Calculated properties

DFT-r2SCAN gives Mg2ZnS3 in Cc a lowest q = 0 optical phonon frequency ν_opt (minus sign if imaginary) of 78.28 cm⁻¹, an average high-frequency dielectric constant of 4.243 and a mean long-wavelength refractive index of 2.060.